Calculated properties

DFT-PBEsol run on Ca4BiTe2Br in I4/mmm (remark: doubtful) finished: mean clamped-ion dielectric constant = 7.675, n_avg (long-wavelength limit, mean over directions) = 2.770
vdW-DF3-opt1 run on K3InCl6 in R-3 finished: calculated bandgap = 3.78 eV
DFT-PBEsol run on MAX-phase Ti2AlN finished: E_form = -1.29 eV per atom
SCAN+rVV10 run on Ca4Zn4S5Se3 in P3m1 (remark: doubtful: it includes the strain energy of another functional's geometry) finished: E_form = -1.37 eV per atom
r2SCAN+SOC run on Ru2CuAl6 in P-3m1 finished: density of states N(E) averaged over approximately EF ± 0.2 eV = 0.407 states/eV per atom
DFT-r2SCAN run on Tl4SiGe3P4 in Cm finished: E_form = 0.14 eV per atom
DFT-r2SCAN run on Mg2SeTe in I-42d, at 6 GPa finished: calculated bandgap = 3.19 eV
DFT (LDA) run on Sb2S2Se in R-3m, at 1 GPa finished: cell volume per atom = 23.2 Å³ per atom
DFT-HSE06 run on CaYAsS in R3m (remark: doubtful: it includes the strain energy of another functional's geometry) finished: E_form = -1.97 eV per atom
SevenNet-0 (machine-learned potential) run on BaCdB2O5 in C2 finished: Hill-averaged shear modulus GH = 18.04 GPa, Hill-averaged Young's modulus = 47.64 GPa, Poisson's ratio νH in the Hill approximation = 0.320, polycrystalline longitudinal sound velocity = 3.926 km/s, aggregate shear-wave velocity VS = 2.020 km/s, Debye temperature ΘD from the average sound velocity = 275.2 K
DFT-PBEsol run on Co2NiAl in P4/mmm, -3% strain applied along the [110] axis finished: net magnetic moment μ = 0.69 μB/atom
DFT-r2SCAN run on Al3P2Sb in Cm, cell parameters taken from Ga3P2Sb finished: calculated minimum vertical band gap = 1.147 eV